DFT results

Task: estimate the RPBE//rev-vdW-DF2 result for the reaction Ir(MeCp)(cod)* → Ir(MeCp)* + cod* on Ir(211) precovered with 1.1 (MeCp) per nm² (1.82 nm² cell, cod: 1,5-cyclooctadiene) (remark: an adsorbate's ring lies on the surface, and has nearly left its metal; DFT didn't follow the whole path).
Answer: activation barrier from the adsorbed reactant 1.24 eV